First-principles data

When ordered SrTe0.1S0.1Se0.8 (space group Cmmm) is calculated with r²SCANh (remark: doubtful: it includes the strain energy of another functional's geometry), the mixing enthalpy with respect to I4/mmm Sr5SSe4 and I4/mmm Sr5TeSe4 is 4.405 meV atom⁻¹.